Simulation summary

Mg2Ti4CN (P-3m1) by r²SCAN → imaginary part of the interband dielectric function at 0.5 eV 29, imaginary part of the interband dielectric function at 0.75 eV 30, imaginary part of the interband dielectric function at 1 eV 28, imaginary part of the interband dielectric function at 1.25 eV 24, imaginary part of the interband dielectric function at 1.5 eV 20, imaginary part of the interband dielectric function at 2 eV 14
Al2MgLa3O9 (P-3m1, no. 164) by r²SCAN → imaginary part of the interband dielectric function at 3 eV 0.04, imaginary part of the interband dielectric function at 5 eV 1.1
Ga2AgHf (P4/mmm, no. 123) by r²SCAN → imaginary part of the interband dielectric function at 3 eV 15, imaginary part of the interband dielectric function at 5 eV 9.2
Au12CuMg3 (P4/mmm, no. 123) by r²SCAN → imaginary part of the interband dielectric function at 0.5 eV 86, imaginary part of the interband dielectric function at 0.75 eV 31, imaginary part of the interband dielectric function at 1 eV 13, imaginary part of the interband dielectric function at 1.25 eV 6.9, imaginary part of the interband dielectric function at 1.5 eV 4.7, imaginary part of the interband dielectric function at 2 eV 4.2
Y6Ge2As3Te (C2/m, no. 12) by r²SCAN+rVV10 → imaginary part of the interband dielectric function at 0.5 eV 28, imaginary part of the interband dielectric function at 0.75 eV 19, imaginary part of the interband dielectric function at 1 eV 14, imaginary part of the interband dielectric function at 1.25 eV 11, imaginary part of the interband dielectric function at 1.5 eV 10, imaginary part of the interband dielectric function at 2 eV 8.6
ZnMnBaP (P4/nmm, no. 129) by r²SCAN+rVV10 → imaginary part of the interband dielectric function at 0.5 eV 47, imaginary part of the interband dielectric function at 0.75 eV 32, imaginary part of the interband dielectric function at 1 eV 21, imaginary part of the interband dielectric function at 1.25 eV 15, imaginary part of the interband dielectric function at 1.5 eV 12, imaginary part of the interband dielectric function at 2 eV 8.1
Zr6C3O2N (C2/m) by r²SCAN → imaginary part of the interband dielectric function at 0.5 eV 88, imaginary part of the interband dielectric function at 0.75 eV 58, imaginary part of the interband dielectric function at 1 eV 21, imaginary part of the interband dielectric function at 1.25 eV 13, imaginary part of the interband dielectric function at 1.5 eV 13, imaginary part of the interband dielectric function at 2 eV 7.1
tungsten semicarbide (W2C) (Pbcn, no. 60) by r²SCAN → imaginary part of the interband dielectric function at 0.5 eV 78, imaginary part of the interband dielectric function at 0.75 eV 56, imaginary part of the interband dielectric function at 1 eV 54, imaginary part of the interband dielectric function at 1.25 eV 42, imaginary part of the interband dielectric function at 1.5 eV 31, imaginary part of the interband dielectric function at 2 eV 17
AlCuEr (P-62m, no. 189) by r²SCAN → imaginary part of the interband dielectric function at 0.5 eV 47, imaginary part of the interband dielectric function at 0.75 eV 37, imaginary part of the interband dielectric function at 1 eV 30, imaginary part of the interband dielectric function at 1.25 eV 24, imaginary part of the interband dielectric function at 1.5 eV 24, imaginary part of the interband dielectric function at 2 eV 18
Rh3Sm (P6_3/mmc, no. 194) by r²SCAN → imaginary part of the interband dielectric function at 0.5 eV 100, imaginary part of the interband dielectric function at 0.75 eV 64, imaginary part of the interband dielectric function at 1 eV 49, imaginary part of the interband dielectric function at 1.25 eV 45, imaginary part of the interband dielectric function at 1.5 eV 43, imaginary part of the interband dielectric function at 2 eV 30
Pt6TaSc (P4/mmm, no. 123) by r²SCAN → imaginary part of the interband dielectric function at 0.5 eV 8.2, imaginary part of the interband dielectric function at 0.75 eV 15, imaginary part of the interband dielectric function at 1 eV 21, imaginary part of the interband dielectric function at 1.25 eV 30, imaginary part of the interband dielectric function at 1.5 eV 30, imaginary part of the interband dielectric function at 2 eV 35
ScFe6Ge6 (P6/mmm) by r²SCAN → imaginary part of the interband dielectric function at 0.5 eV 54, imaginary part of the interband dielectric function at 0.75 eV 43, imaginary part of the interband dielectric function at 1 eV 37, imaginary part of the interband dielectric function at 1.25 eV 29, imaginary part of the interband dielectric function at 1.5 eV 26, imaginary part of the interband dielectric function at 2 eV 24